Computed values

Q: What does DFT-r2SCAN give for an O atom (bonded to 3 Ga; 2.71 Å from the defect) at an O vacancy holding one H (charge +1; as H on metal; the missing O was bonded to 2 Ga and 1 Zn; nearest metals Ga at 2.1 Å, Zn at 2.4 Å, Ga at 2.5 Å, Ga at 2.6 Å and Zn at 3.2 Å) in a-Ga-Zn-O (cation ratio Ga:Zn = 2:1) (remark: such values missed their lab check; a learned potential made the glass)?
A: The nuclear quadrupole coupling constant C_Q of ¹⁷O is 5.32 MHz and the asymmetry η_Q of the quadrupole coupling tensor is 0.36.

Task: estimate the DFT-HSE06 result for 1T-HfSe2 (monolayer, free-standing), defect: Pd adatom (remark: such sites, shapes and spins missed their lab check).
Answer: total magnetic moment (spin only) in charge state +2 0.0 Bohr magnetons, nearest-neighbor distance of the Pd atom (to Se) in the +2 charge state 2.46 Å, Δz of Pd above the outermost atomic plane (q = +2) 1.03 Å, total magnetic moment (spin only) in charge state +1 1 Bohr magnetons, nearest-neighbor distance of the Pd atom (to Se) in the +1 charge state 2.49 Å and Δz of Pd above the outermost atomic plane (q = +1) 1.12 Å

Q: What does r2SCAN+rVV10 give for the reaction Ga(NMe3)2* + 3 F* → Ga vacancy + GaF3(NMe3)2(g) at a top Ga atom (originally bonded to 5 F) on GaF3(01-12) slab at its fivefold-coordinated site (in-plane supercell area: 2.01 nm2) (remark: not checked against measurements; a state may be metastable)?
A: The energy cost of releasing the etch product from the surface into the gas phase is 2.90 eV.

Task: estimate the r2SCAN+rVV10 result for Pca2₁ HfO2 with Sr on 6.25% and Mo on 6.25% of the cation sites (σ = 0, Hf28Sr2Mo2O64 SQS (one configuration), lowest path found for P reversal of 32 f.u., no constraint on the path) (remark: the saddle is unconfirmed).
Answer: cell volume per cation at the saddle point 34.08 Å³ and calculated bandgap (at the transition state) 2.4 eV

Q: What does r2SCAN ΔSCF on r2SCAN+rVV10 geometries give for a surface O atom (bonded to 2 Al, and to Si of the adsorbate; 1.9 Å below the adsorbate-free surface's top heavy atom) beside reacted SiHCl3 (split into Cl2HSi (on O) and Cl (on Al)) on Al2O3 (amorphous, 7.2 surface F per nm²) (θ = 0.90 nm⁻²) (remark: its lab check passed, but had no case like this; one small patch, and a learned potential made the glass; the surface is metastable, as it has a lower form; other products may be lower)?
A: The O 1s binding energy (referenced to the vacuum level of the adsorbate-free surface, calibrated to one measured line) is 538.69 eV, the ΔE_B(O 1s) relative to the substrate line is 0.97 eV, the O 1s core-level shift excluding final-state screening, relative to the same line of the substrate is 0.90 eV and the O 1s XPS shift due to final-state effects, measured from the substrate's own peak is 0.07 eV.

Task: estimate the DD-r2SCAN result for N_i in w-aluminium nitride (net magnetization 0 μB (q = +3), 1 μB (q = +2)).
Answer: (3+/2+) defect level above the top of the valence band 0.47 eV and (3+/2+) defect level below the bottom of the conduction band 6.18 eV

Task: estimate the rev-vdW-DF2 result for the reaction Mo(CO)6* → Mo(CO)5* + CO* on Si-terminated tetragonal MoSi2(112) precovered with 6.1 Cl per nm² (1.65 nm² cell) (remark: this method missed its lab check on clean surfaces' barriers; the surface itself rearranges; the search may have missed a lower arrangement of the layer; may include a further rebuilding of the surface; it binds differently on the clean surface).
Answer: TS energy shift, covered minus clean surface, gas-referenced 0.93 eV

Task: estimate the harmonic transition-state theory on RPBE//rev-vdW-DF2 result for Ir(100): N2H4* → 2 NH2*.
Answer: log10 of the forward rate coefficient in s⁻¹ at 200 °C 11.5, log10 of the forward rate coefficient in s⁻¹ at 300 °C 11.9, log10 of the forward rate coefficient in s⁻¹ at 400 °C 12.1, log10 of the backward rate constant in site⁻¹ s⁻¹ at 300 °C and unit coverages -6.2 and log10 of the reactive sticking coefficient at 300 °C 0.0

Task: estimate the r2SCAN ΔSCF on r2SCAN+rVV10 geometries result for a surface Zr atom (bonded to 6 O, and to I of the adsorbate; 1.4 Å below the adsorbate-free surface's top heavy atom; one of 4 alike) beside intact adsorbed HfI4 on bare monoclinic ZrO2(-111) (coverage 0.75 per nm²) (remark: its lab check passed, but had no case like this; less sure for a transition metal in a compound).
Answer: ΔE_B(Zr 3d5/2) relative to the substrate line -0.21 eV, Zr 3d5/2 core-level shift excluding final-state screening, relative to the same line of the substrate -0.10 eV and Zr 3d5/2 XPS shift due to final-state effects, measured from the substrate's own peak -0.11 eV

Task: estimate the rev-vdW-DF2 result for the reaction Al(CH3CH(CH2)CH3)2Cl* → Al(CH3CH(CH2)CH3)Cl* + CH3CH(CH2)CH3* on Al-terminated D023-ZrAl3(110) (remark: this method puts whole depositions too far uphill).
Answer: reaction energy with each species adsorbed separately -0.24 eV

Q: What does DD-r2SCAN give for Au_Si in beta-carborundum (most stable geometry for each charge state) (remark: the spin is unsure; not checked against measurements)?
A: The min eig(P_ij), elastic dipole tensor, q = +1, E_F − E_VBM = 0 (positive for expansion) is 6.8 eV, the intermediate principal value of the elastic dipole tensor (positive = expansive) for charge state +1, Fermi level at the VBM is 14.3 eV and the maximum eigenvalue of the elastic dipole tensor P_ij for q = +1 and E_F = E_VBM (positive = expansive) is 14.3 eV.

Task: estimate the r2SCAN+rVV10 result for the etch step *PH + HCl(g) → Cl (on 1 In) + *PH-H (HCl splitting its H-Cl bond; once the site has reacted with 1 HCl) on clean InP(110) surface (lateral cell size: 1.47 nm²).
Answer: vibrational zero-point correction to ΔE‡ with respect to the pre-reaction adsorption complex -0.04 eV, ΔZPE (separated reactants → TS) -0.05 eV, vibrational zero-point correction to ΔE_ads of the unreacted molecule 0 eV and ZPE correction to the reaction energy (separated reactants → product) 0.05 eV